DD-RSH-CAM run on ordered Ga0.875Al0.125As (F-43m, #216), carbon at an interstitial site (C_i), atomically ordered alloy finished: nearest-neighbour C–As distance, charge state +1 = 1.79 Å, nearest-neighbour C–As distance, charge state 0 = 1.84 Å, nearest-neighbour C–As distance, charge state -1 = 1.90 Å, nearest-neighbour C–Ga distance, charge state -2 = 1.96 Å